DFT results

[DFT-HSE06] Ca3Sc2O6 (space group I4/mmm): density ρ = 3.348 g/cm3, average distance from each atom to its closest neighbor = 2.074 Å, lattice parameter a = 3.993 Å, cell parameter along the c axis = 19.05 Å, average distance from the Ca site to its first coordination shell = 2.452 Å
[DFT-PBEsol] Na2TiF6 (space group P-31m), on the lattice of Na2ZrF6: theoretical smallest direct gap = 4.881 eV